PBEsol gives Ag3In (space group P-3m1) (+2.4% biaxial strain in the (0001) plane, other dimensions held) a theoretical electronic band gap of 0.00 eV.
SevenNet-l3i5 (machine-learned potential) predicts that AlB2-type NbB$_2$ (-2% uniaxial deformation along [0001]) has a lowest optical phonon frequency at Γ (imaginary shown as negative) of 368.4 cm-1.
PBEsol gives Hf$_2$SnGeO$_8$ (space group Immm, #71) (10 GPa) (remark: without LO-TO splitting) a top zone-centre optical mode of 831 cm-1.
PBEsol predicts that Zr$_2$SiGeO$_8$ (space group Pmmm, #47) (-1.5% biaxial strain parallel to (010)) has a longest center-to-vertex distance in the Zr coordination polyhedron of 2.083 Å and a lattice strain perpendicular to the (010) planes of 0.502 %.
LDA predicts that AlGa$_3$P$_4$ (space group P$\bar{4}$3m, #215) (cell parameters taken from AlIn$_3$P$_4$) has a reciprocal of the direction-averaged inverse hole effective mass of 0.143 m_e.
r2SCAN predicts that BaMnSO2 (space group P4/mmm) (remark: doubtful: the average over energy may be far from the value at the Fermi level itself, and can even change the other way) has an electronic DOS in a window of about ±0.4 eV centered on the Fermi energy of 0.282 states/eV per atom.
PBEsol gives RuCoNiSi$_6$ (space group I4mm, #107) (4.5 GPa) an electronic DOS in a window of about ±0.2 eV centered on the Fermi energy of 0.348 states/eV per atom.
PBEsol predicts that hexagonal Na$_3$Sb (space group P6$_3$/mmc, #194) (-0.8% biaxial strain parallel to (0001)) (remark: without LO-TO splitting) has a top zone-centre optical mode of 198 cm-1.
PBEsol gives MgFBr (space group P6$_3$/mmc, #194) (+2.4% uniaxial deformation along [1$\bar{1}$00]) an atomic volume of 23.0 Å3/atom.
PBE gives ZnSiN$_2$ (space group P3m1, #156) (+2% uniaxial deformation along [0001]) a reciprocal of the direction-averaged inverse hole effective mass of 0.547 m_e, a strain energy of 4.103 meV/atom and a longitudinal stress in uniaxial tension (+) or compression (−) of 6.429 GPa.
vdW-DF-cx gives HfZr$_3$Si$_8$ (space group C222, #21) an electronic DOS in a window of about ±0.4 eV centered on the Fermi energy of 0.341 states/eV per atom.
PET-MAD-S 1.6+D3(BJ) (machine-learned potential) predicts that In$_2$GaAlSb$_4$ (space group Pmm2, #25) has an incompressibility of 47 GPa.
HSE06 gives BaHg$_2$PAs (space group P4mm, #99) a theoretical electronic band gap of 0.00 eV.
MACE-MPA-0 (machine-learned potential) predicts that Ag2CdSiSe4 (space group Fmm2) has an atomic volume of 26.7 Å3/atom.
SevenNet-0 (machine-learned potential) gives Ti$_2$NbN$_3$ (space group C2/m, #12) (C2/m ordering, 44% unlike pairs) an atomic volume of 10.1 Å3/atom.
PBEsol gives Co$_3$Ag (space group I4/mmm, #139) (FM) an electronic DOS in a window of about ±0.4 eV centered on the Fermi energy of 1.248 states/eV per atom, a spin polarization near the Fermi level of -75.32 % and a largest single-site spin moment (m$_{max}$) of 1.790 μ_B.
GFN1-xTB (tight binding) predicts that NbMoSSe$_3$ (space group P3m1, #156) (+1% biaxial strain parallel to (0001)) (remark: doubtful: it relaxed to a cell whose proportions differ from the given one's by over 8%) has an atomic volume of 18.6 Å3/atom.
r2SCAN gives MoP (space group I4$_1$md, #109) (cell parameters taken from TaP) an electronic DOS in a window of about ±0.2 eV centered on the Fermi energy of 0.620 states/eV per atom and a mean carrier speed at the Fermi energy of 3.907 10⁵ m/s.
PET-OMat-S (machine-learned potential) gives Ga (space group I-43d) (+3% uniaxial strain along [110]) a strain energy of -3.258 meV/atom and a longitudinal stress in uniaxial tension (+) or compression (−) of -0.737 GPa.
PBE predicts that SnSi$_2$Ge$_3$ (space group Imm2, #44) (+2.4% biaxial strain parallel to (001), zero out-of-plane strain) (remark: without LO-TO splitting) has a top zone-centre optical mode of 361 cm-1.
PBEsol+D3 gives Cd3Zn3S5Se (space group P3m1) a reciprocal of the direction-averaged inverse hole effective mass of 0.336 m_e.
RPBE gives Bi$_2$P$_2$Se$_3$ (space group R$\bar{3}$m, #166) an electronic DOS in a window of about ±0.2 eV centered on the Fermi energy of 0.311 states/eV per atom.
SevenNet-0+D3(BJ) (machine-learned potential) predicts that ZrRuN$_2$ (space group R$\bar{3}$m, #166) (+3% strain along [11$\bar{2}$0], no Poisson relaxation) (remark: without LO-TO splitting) has a top zone-centre optical mode of 376 cm-1.
PBEsol gives BaPb (space group Cmcm, #63) (-0.8% biaxial strain parallel to (001)) a longest center-to-vertex distance in the Pb coordination polyhedron of 3.109 Å and a lattice strain perpendicular to the (001) planes of 0.532 %.